First-principles data

FrAg2CuSe2 in C2/m, neutral Fr vacancy, 24-atom cell, from the pure elements by HSE (remark: doubtful: it includes the strain energy of another functional's geometry) => E_form 3.78 eV